Calculated properties

| Crystal | System | Method | Remark | Result |
|---|---|---|---|---|
| yttrium interstitial in amorphous W₅₀Si₂₀N₃₀ | largest-void insertion with ionic relaxation, mean of the per-site values | RPBE on r2SCAN geometries | the same calculation in r2SCAN missed its lab check; a learned potential made the glass; other atoms move most in some hops; a lower path may be missing; an estimate, as the glass settled further at some sites; single hops understate the barrier to diffusion | insertion energy at the transition state of the easiest hop, with respect to bulk Y 1.20 eV |
| an extra W atom in amorphous Ta2N | relaxed from the largest voids, mean over sites | RPBE on r2SCAN geometries | the same calculation in r2SCAN missed its lab check; a learned potential made the glass; the glass settled further at some sites; a lower path may be missing; an estimate, as the glass settled further at some sites; single hops understate the barrier to diffusion | insertion energy at the transition state of the easiest hop, with respect to bulk W 2.62 eV |
| silicon interstitial in amorphous Ta₃₆Si₁₄N₅₀ | largest-void insertion with ionic relaxation, mean of the per-site values | DFT (r2SCAN) | this method missed its lab check; a learned potential made the glass; some hops don't start from their lowest state; the glass settled further at some sites; an estimate, as the glass settled further at some sites; single hops understate the barrier to diffusion | insertion energy at the transition state of the easiest hop, with respect to bulk Si 1.94 eV |